| Crystal | Symmetry | Functional | Density of states within about 0.4 eV of the Fermi level [states/eV per atom] |
|---|---|---|---|
| BaGa2Si2 | Cmcm | r2SCAN+rVV10 | 0.157 |